CdZnSSe in P3m1, #156 (-0.75% (0001) biaxial strain) was studied in PBEsol, where its hole effective mass (harmonic mean over directions) equals 0.292 m_0, its elastic strain energy equals 1.065 meV/atom and its direction-averaged in-plane stress σ_ip (positive for tension) equals -0.802 GPa.